Calculated properties

Pd2Ca3 in No. 71 was studied in PBEsol, where its polycrystalline longitudinal elastic wave velocity vl equals 3.879 km/s, its polycrystalline transverse sound velocity equals 1.910 km/s and its Debye temperature (elastic) equals 219.5 K.
PdScAs in No. 216 was studied in PET-OMAD-S (machine-learned potential), where its polycrystalline longitudinal elastic wave velocity vl equals 5.017 km/s, its polycrystalline transverse sound velocity equals 2.425 km/s and its Debye temperature (elastic) equals 306.6 K.
Al2Ti6O in No. 225 was studied in HSE06, where its polycrystalline longitudinal elastic wave velocity vl equals 7.475 km/s, its polycrystalline transverse sound velocity equals 4.116 km/s and its Debye temperature (elastic) equals 555.6 K.
ZnCdGeSe4 in I-4 was studied in PBEsol, where its polycrystalline longitudinal elastic wave velocity vl equals 3.278 km/s, its polycrystalline transverse sound velocity equals 1.801 km/s and its Debye temperature (elastic) equals 202.6 K.
Zn3Au in No. 221 was studied in PET-OMat-S (machine-learned potential), where its polycrystalline longitudinal elastic wave velocity vl equals 3.199 km/s, its polycrystalline transverse sound velocity equals 1.107 km/s and its Debye temperature (elastic) equals 150.2 K.
InCuNi in No. 74 was studied in PBEsol, where its polycrystalline longitudinal elastic wave velocity vl equals 4.711 km/s, its polycrystalline transverse sound velocity equals 2.492 km/s and its Debye temperature (elastic) equals 327.9 K.
Sn2Rh2CaSr in No. 74 was studied in PBEsol, where its polycrystalline longitudinal elastic wave velocity vl equals 3.778 km/s, its polycrystalline transverse sound velocity equals 2.102 km/s and its Debye temperature (elastic) equals 242.1 K.
Within PET-OMat-S (machine-learned potential), GaMo6Sb in No. 200 is found to have a polycrystalline longitudinal elastic wave velocity vl of 6.084 km/s, a polycrystalline transverse sound velocity of 3.318 km/s and a Debye temperature (elastic) of 437.7 K.
Mo6WNb3 in No. 38 was studied in PBEsol (remark: doubtful: it relaxed to a cell whose proportions differ from the given one's by over 8%), where its polycrystalline longitudinal elastic wave velocity vl equals 6.134 km/s, its polycrystalline transverse sound velocity equals 3.239 km/s and its Debye temperature (elastic) equals 428.4 K.
Within PET-OMAD-S+D3(BJ) (machine-learned potential), RhTiAs in No. 216 is found to have a polycrystalline longitudinal elastic wave velocity vl of 5.546 km/s, a polycrystalline transverse sound velocity of 2.651 km/s and a Debye temperature (elastic) of 352.3 K.
Hf3Ru6In2Ga in Immm was studied in PBEsol, where its polycrystalline longitudinal elastic wave velocity vl equals 5.039 km/s, its polycrystalline transverse sound velocity equals 2.597 km/s and its Debye temperature (elastic) equals 344.8 K.
Within PET-OMAD-S (machine-learned potential), VAu3Te4 in No. 215 is found to have a polycrystalline longitudinal elastic wave velocity vl of 2.339 km/s, a polycrystalline transverse sound velocity of 1.350 km/s and a Debye temperature (elastic) of 143.4 K.